r2SCAN+rVV10 predicts that AlAs(110) [F4̄3m] with a Ti(101̄1) [P6₃/mmc] overlayer has a minimum interfacial distance of 2.52 Å and a dipole potential step across the interface of -0.275 eV.
r2SCAN+rVV10 predicts that CuI(110) [F4̄3m] with a RuAl(110) [Pm3̄m] overlayer has a minimum interfacial distance of 2.53 Å and a dipole potential step across the interface of 0.694 eV.
r2SCAN+rVV10 gives Fd-3m NdMg2(111) on P63mc GaN(0001)A, fit 2 a minimum interfacial distance of 2.33 Å and a dipole potential step across the interface of -0.495 eV.
r2SCAN+rVV10 gives HfB₁₂(111) [Fm3̄m] with a K(110) [Im3̄m] overlayer, fit 4 a minimum interfacial distance of 2.79 Å.